DFT results

Task: estimate the r²SCAN result for TaNb2MoCo2 (space group Fmm2).
Answer: net magnetic moment μ 0.00 μ_B/atom

Task: estimate the r²SCAN result for HfNb6Pt (space group #99).
Answer: net magnetic moment μ 0.00 μ_B/atom